Computed values

formula	space group	method	result
C7H3NO5W	P2_1/c, no. 14	r2SCAN+rVV10	distance between the nearest carbon and hydrogen atoms 1.09 Å; distance between the nearest carbon and oxygen atoms 1.14 Å; distance between the nearest carbon and nitrogen atoms 1.15 Å; distance between the nearest tungsten and carbon atoms 1.98 Å
C12H19BiCl2N2	P-1, no. 2	r2SCAN+rVV10	distance between the nearest hydrogen and carbon atoms 1.09 Å; minimum C–C interatomic distance 1.39 Å; distance between the nearest nitrogen and carbon atoms 1.47 Å; distance between the nearest carbon and bismuth atoms 2.24 Å; distance between the nearest hydrogen and chlorine atoms 2.63 Å
AuCu2Sc3	P4/mmm, no. 123	DFT (r2SCAN)	distance between the nearest scandium and copper atoms 2.82 Å; distance between the nearest scandium and gold atoms 2.91 Å
K2BaNpO5	Immm	DFT (r2SCAN)	distance between the nearest neptunium and oxygen atoms 2.02 Å; distance between the nearest potassium and oxygen atoms 2.66 Å; distance between the nearest barium and oxygen atoms 2.99 Å
La5Sn3	I4/mcm	DFT (r2SCAN)	minimum La–La interatomic distance 3.24 Å; minimum Sn–Sn interatomic distance 3.24 Å; distance between the nearest lanthanum and tin atoms 3.33 Å
Bi3AgCa3	C2/m, no. 12	r2SCAN+rVV10	distance between the nearest silver and bismuth atoms 2.85 Å; distance between the nearest calcium and silver atoms 3.14 Å; distance between the nearest calcium and bismuth atoms 3.20 Å
YHfNi2P2	P63/mmc	DFT (r2SCAN)	distance between the nearest nickel and phosphorus atoms 2.18 Å; distance between the nearest hafnium and nickel atoms 2.77 Å; distance between the nearest yttrium and phosphorus atoms 2.95 Å
MnCs2Te3	Cmcm, no. 63	r2SCAN+rVV10	distance between the nearest manganese and tellurium atoms 2.62 Å; distance between the nearest cesium and tellurium atoms 3.79 Å
BaSr2WO6	P21/c	DFT (r2SCAN)	distance between the nearest tungsten and oxygen atoms 1.92 Å; distance between the nearest strontium and oxygen atoms 2.47 Å; distance between the nearest barium and oxygen atoms 2.54 Å
Zn3MgLa2	P-3m1, no. 164	DFT (r2SCAN)	distance between the nearest lanthanum and zinc atoms 3.00 Å; distance between the nearest magnesium and zinc atoms 3.08 Å
ε-V4Ag2O11	-	DFT (r2SCAN)	distance between the nearest vanadium and oxygen atoms 1.60 Å; distance between the nearest silver and oxygen atoms 2.31 Å
Ag2MgBa2	C2/m, no. 12	DFT (r2SCAN)	minimum Ag–Ag interatomic distance 2.88 Å; distance between the nearest magnesium and silver atoms 2.90 Å; distance between the nearest barium and silver atoms 3.41 Å
AuAg5Ba6	Cmmm, no. 65	DFT (r2SCAN)	distance between the nearest barium and gold atoms 3.47 Å; distance between the nearest barium and silver atoms 3.49 Å
TmNdK2S4	P2/m, no. 10	r2SCAN+rVV10	distance between the nearest thulium and sulfur atoms 2.73 Å; distance between the nearest neodymium and sulfur atoms 2.83 Å; distance between the nearest potassium and sulfur atoms 3.13 Å
BaCe2MnN4	Cmcm	DFT (r2SCAN)	distance between the nearest manganese and nitrogen atoms 1.98 Å; distance between the nearest cerium and nitrogen atoms 2.34 Å; distance between the nearest barium and nitrogen atoms 2.93 Å
RhGeO4	Cmmm	DFT (r2SCAN)	distance between the nearest germanium and oxygen atoms 1.89 Å; distance between the nearest rhodium and oxygen atoms 1.96 Å
SrLi2SiO4	I-42m, no. 121	DFT (r2SCAN)	distance between the nearest silicon and oxygen atoms 1.64 Å; distance between the nearest lithium and oxygen atoms 2.02 Å; distance between the nearest strontium and oxygen atoms 2.50 Å
PaCeS3	Pnma, no. 62	DFT (r2SCAN)	distance between the nearest protactinium and sulfur atoms 2.79 Å; distance between the nearest cerium and sulfur atoms 2.86 Å
Ga4Rh2Ca3	C2/m, no. 12	DFT (r2SCAN)	distance between the nearest rhodium and gallium atoms 2.50 Å; distance between the nearest calcium and gallium atoms 3.10 Å
Sc2AgAl	Fm-3m	DFT (r2SCAN)	distance between the nearest scandium and silver atoms 2.96 Å; distance between the nearest scandium and aluminum atoms 2.96 Å
NbNa3Se4	P-43m, no. 215	r2SCAN+rVV10	distance between the nearest niobium and selenium atoms 2.41 Å; distance between the nearest sodium and selenium atoms 2.91 Å
Y6La2Ca	P-1, no. 2	DFT (r2SCAN)	distance between the nearest lanthanum and yttrium atoms 3.58 Å; minimum Y–Y interatomic distance 3.61 Å; distance between the nearest calcium and yttrium atoms 3.65 Å
CrCoCsF6	C2/m, no. 12	r2SCAN+U	distance between the nearest chromium and fluorine atoms 1.90 Å; distance between the nearest cobalt and fluorine atoms 2.00 Å; distance between the nearest cesium and fluorine atoms 3.07 Å
KZrF5·H2O	P2_1/c, no. 14	DFT (r2SCAN)	distance between the nearest oxygen and hydrogen atoms 0.97 Å; distance between the nearest hydrogen and fluorine atoms 1.61 Å; distance between the nearest zirconium and fluorine atoms 2.00 Å; distance between the nearest potassium and fluorine atoms 2.60 Å